First-principles data

When the band of the skeletal bend at N bonded to two C and Ge (mixed with the Ge-N stretch of N bonded to two C and Ge; skeletal bend at Ge bonded to three Ge and N; one mode per cell) at the reacting site after the step Ge-H* + SiMe3(NMe2) → Ge-NMe2* + SiHMe3 on (2×1)-reconstructed Ge(100) surface with each dimer atom capped by a single H (simulation cell of 1.3 nm²) is calculated with PBEsol (remark: the product may have lower forms), the harmonic wavenumber is 326 cm⁻¹.

When the band of the bend of OH bonded to two Al (mixed with the bend of OH bonded to two Al and Hf; the 2nd highest in wavenumber of 3 such; one mode per cell) at the reacting site after the step O-H* + Hf(OMe)4 → O-Hf(OMe)3* + MeOH on hydroxylated α-Al2O3(0001), with 15.3 bridging OH per nm² (1.4 nm² cell) is calculated with r2SCAN+rVV10 (remark: such values missed their lab check in r2SCAN+rVV10; the product may have lower forms), the harmonic wavenumber is 1058 cm⁻¹ and the harmonic frequency ω of the deuterated analog (D for H) is 791 cm⁻¹.

We ran PBEsol at r2SCAN's lattice on a complex of a H interstitial and substitutional Ta on the Hf site in HfZrO₄ in Pc, #7 (polar orthorhombic phase, Hf and Zr in alternate (001) planes, charge 0, C1 symmetry, local vibrational mode: the 2nd highest of 3) and found that its harmonic wavenumber is 1235 cm⁻¹.

When a gain peak (mostly the antisymmetric deformation of CH3 bonded to N) in the infrared difference spectrum (after less before, reacting groups only, field normal to the surface, 20 cm-1 line width) of the step O-H* + Hf(NEtMe)4 → O-Hf(NEtMe)3* + HNEtMe on Si(100)-(2×1), with one OH and one H on each dimer, and every OH on the same side of the row (1.2 nm² cell) is calculated with r2SCAN+rVV10 (remark: the product may have lower forms), the harmonic wavenumber is 1498 cm⁻¹.

We ran PBEsol on the band of the bend of NH bonded to two Si (one mode per cell) at the reacting site before the step N-H* + SiH3(NiPr2) → N-SiH3* + HNiPr2 on β-Si3N4(0001) with 6.0 NH2 and 6.0 NH per nm² (1.5 nm² cell) (remark: such values missed their lab check in r2SCAN+rVV10) and found that its harmonic wavenumber is 1187 cm⁻¹.

We ran PBEsol on the band of the Hf-Cl stretch of Cl bonded to Hf (mixed with the torsion of OH bonded to Si; one mode per cell) at the reacting site after the step O-H* + HfCl4 → O-HfCl3* + HCl on amorphous SiO₂ with a surface OH density of 4.1 nm⁻² (simulation cell of 1.5 nm²) (remark: such values missed their lab check in r2SCAN+rVV10; one small patch, and a learned potential made the glass; the product may have lower forms) and found that its harmonic wavenumber is 392 cm⁻¹.

When a C interstitial in monoclinic HfO₂ (charge +4, C1 symmetry, local vibrational mode: the 3rd highest of 4) is calculated with RPBE at r2SCAN's lattice (remark: its lab check passed, but had no case like this; the structure may be metastable in r2SCAN), the harmonic wavenumber is 954 cm⁻¹.

When gaseous Ag(CO) (name: carbonylsilver) is calculated with ωB97X-D3(BJ), the harmonic wavenumber of normal mode 1 of 3 in order of increasing frequency is 92 cm⁻¹, the harmonic wavenumber of normal mode 2 of 3 in order of increasing frequency is 164 cm⁻¹ and the harmonic wavenumber of normal mode 3 of 3 in order of increasing frequency is 2198 cm⁻¹.

We ran ωB97X-D3(BJ) on gaseous ZrS2⁺ (doublet, cation of: zirconium disulfide) and found that its harmonic wavenumber of normal mode 1 of 3 in order of increasing frequency is 159 cm⁻¹, its harmonic wavenumber of normal mode 2 of 3 in order of increasing frequency is 334 cm⁻¹ and its harmonic wavenumber of normal mode 3 of 3 in order of increasing frequency is 571 cm⁻¹.

We ran RPBE at r2SCAN's lattice on a complex of a H interstitial and substitutional Be on the Ga site in wurtzite GaN (charge 0, C3v symmetry, local vibrational mode: the 3rd highest of 5, in a phonon gap) (remark: its lab check passed, but had no case like this) and found that its harmonic wavenumber is 518 cm⁻¹.

We ran ωB97X-D3(BJ) on gaseous GaF2I⁻ (doublet, anion of: difluoroiodogallium) and found that its harmonic wavenumber of normal mode 1 of 6 in order of increasing frequency is 102 cm⁻¹, its harmonic wavenumber of normal mode 2 of 6 in order of increasing frequency is 126 cm⁻¹, its harmonic wavenumber of normal mode 3 of 6 in order of increasing frequency is 198 cm⁻¹, its harmonic wavenumber of normal mode 4 of 6 in order of increasing frequency is 213 cm⁻¹, its harmonic wavenumber of normal mode 5 of 6 in order of increasing frequency is 564 cm⁻¹ and its harmonic wavenumber of normal mode 6 of 6 in order of increasing frequency is 570 cm⁻¹.

When the band of the O-H stretch of hydrogen-bonded OH2 bonded to Al (the 4th highest in wavenumber of 6 such; one mode per cell) on AlN(0001) covered by 3/4 ML OH + 1/4 ML H₂O at Al atop sites (simulation cell of 1.0 nm²) is calculated with rev-vdW-DF2 (remark: the slab has an unscreened polarization field), the harmonic wavenumber is 2644 cm⁻¹.